First-principles data

Task: estimate the DFT (PBE) result for the (010) MgPbS₂ surface (space group Pmmn, #59) (14.2 Å thick) (remark: doubtful: it includes the strain energy of another functional's geometry).
Answer: surface energy 0.21 J/m²

Task: estimate the BLYP result for the (112̄0) hexagonal cadmium(II) telluride surface (11.7 Å thick) (remark: doubtful: it includes the strain energy of another functional's geometry).
Answer: surface energy 0.10 J/m²

Q: What does DFT (LDA) give for the (001) surface of rock-salt ZrN (space group Fm-3m) (11.5 Å film)?
A: The surface energy is 1.79 J/m².

Q: What does DFT (PBEsol) give for the (112̄0) wurtzite mercuric selenide surface (8.7 Å thick)?
A: The surface energy is 0.16 J/m².

Task: estimate the PET-MAD-S 1.6 (machine-learned potential) result for the (11-20) surface of InGaN2 (space group R-3m) (4.7 Å film).
Answer: surface energy 1.90 J/m²

Task: estimate the PET-OMAD-S (machine-learned potential) result for the (110) hafnium titanate surface (space group I4₁/amd, #141) (4.8 Å thick).
Answer: surface energy 1.02 J/m²

Task: estimate the r2SCAN+D4 result for the (010) Ga₃AsSb₂ surface (space group Imm2, #44) (19.0 Å thick) (remark: doubtful: it includes the strain energy of another functional's geometry).
Answer: surface energy 0.68 J/m²

Q: What does DFT (r2SCAN) give for the (101̄0) SnPb₂Si₃Ge₆ surface (space group P31m, #157) (6.2 Å thick)?
A: The surface energy is 0.61 J/m².

Q: What does DFT (r2SCAN) give for the (010) GeSiC surface (space group C2/m, #12) (5.1 Å thick) (remark: doubtful: it includes the strain energy of another functional's geometry)?
A: The surface energy is 1.33 J/m².

Q: What does DFT (LDA) give for the (100) trirutile-type MgBi₂O₆ surface (7.3 Å thick) (remark: doubtful: it includes the strain energy of another functional's geometry)?
A: The surface energy is 1.29 J/m².

Q: What does DFT (r2SCAN) give for the (010) NaLiAl₂O₄ surface (space group C2/m, #12) (7.1 Å thick) (remark: doubtful: it includes the strain energy of another functional's geometry)?
A: The surface energy is 1.96 J/m².

Q: What does DFT (r2SCAN) give for the (112̄0) Pb₂SSe surface (space group R3̄m, #166) (8.6 Å thick) (remark: doubtful: it includes the strain energy of another functional's geometry)?
A: The surface energy is 0.32 J/m².

Q: What does DFT (LDA) give for the (010) K₂PtS₂ surface (space group Immm, #71) (6.9 Å thick)?
A: The surface energy is 0.52 J/m².

Task: estimate the DFT (PBE) result for the (101̄0) L11 PtCu surface (5.5 Å thick).
Answer: surface energy 1.75 J/m²

Task: estimate the DFT (PBE) result for the (001) alpha-Sr₂VO₄ surface (space group I4/mmm, #139) (6.3 Å thick) (remark: doubtful: it includes the strain energy of another functional's geometry).
Answer: surface energy 0.58 J/m²

Task: estimate the optB88-vdW result for the (001) Ti₅Te₄ surface (space group I4/m, #87) (5.6 Å thick) (remark: doubtful: it includes the strain energy of another functional's geometry).
Answer: surface energy 1.07 J/m²

Task: estimate the r2SCAN+D3(BJ)-ATM result for the (100) surface of La3Sc (space group Imm2) (7.2 Å film) (remark: doubtful: it includes the strain energy of another functional's geometry).
Answer: surface energy 0.93 J/m²

Task: estimate the DFT (PBEsol) result for the (101̄0) Mg₂SnS₃ surface (space group P3̄m1, #164) (13.1 Å thick).
Answer: surface energy 0.78 J/m²

Q: What does PET-OMAD-S (machine-learned potential) give for the (11-20) surface of C7Si (space group P3m1) (6.6 Å film)?
A: The surface energy is 2.05 J/m².

Task: estimate the DFT (PBEsol) result for the (11-20) surface of YInTeSe (space group R3m) (6.3 Å film).
Answer: surface energy 0.59 J/m²

Task: estimate the DFT (r2SCAN) result for the (100) surface of Mo2Re (space group Fmmm) (4.7 Å film) (remark: doubtful: it includes the strain energy of another functional's geometry).
Answer: surface energy 3.65 J/m²

Q: What does PBEsol+D3(BJ) give for the (101̄0) hexagonal cadmium(II) selenide surface (11.2 Å thick) (remark: doubtful: it includes the strain energy of another functional's geometry)?
A: The surface energy is 0.50 J/m².

Task: estimate the PET-OMat-S (machine-learned potential) result for the (001) surface of AlCu (space group Pmmn) (15.5 Å film).
Answer: surface energy 1.29 J/m²

Task: estimate the DFT (PBE) result for the (112̄0) ScAlN₂ surface (space group P3m1, #156) (8.3 Å thick).
Answer: surface energy 1.39 J/m²

Task: estimate the DFT (PBE) result for the (110) body-centered cubic metallic lithium surface (9.7 Å thick).
Answer: surface energy 0.49 J/m²

Task: estimate the DFT (r2SCAN) result for the (100) NbWCr₂N₂ surface (space group P4/nmm, #129) (7.5 Å thick) (remark: doubtful: it includes the strain energy of another functional's geometry).
Answer: surface energy 3.34 J/m²

Task: estimate the DFT (PBEsol) result for the (010) alpha-HGaO₂ surface (6.0 Å thick).
Answer: surface energy 1.14 J/m²

Q: What does PET-OMat-S (machine-learned potential) give for the (112̄0) ferroelectric LN surface (7.7 Å thick)?
A: The surface energy is 1.01 J/m².

Q: What does revPBE+D3 give for the (112̄0) GaAlP₂ surface (space group P3m1, #156) (3.9 Å thick) (remark: doubtful: it includes the strain energy of another functional's geometry)?
A: The surface energy is 0.84 J/m².

Q: What does DFT (PBE) give for the (100) surface of GaAl4Sb5 (space group Imm2) (8.7 Å film) (remark: doubtful: it includes the strain energy of another functional's geometry)?
A: The surface energy is 0.53 J/m².

Q: What does DFT (PBEsol) give for the (010) GeCSi₆ surface (space group Cm, #8) (3.7 Å thick) (remark: doubtful: it includes the strain energy of another functional's geometry)?
A: The surface energy is 1.08 J/m².

Task: estimate the PET-OMAD-S (machine-learned potential) result for the (111) antifluorite dimagnesium germanide surface (14.7 Å thick).
Answer: surface energy 0.64 J/m²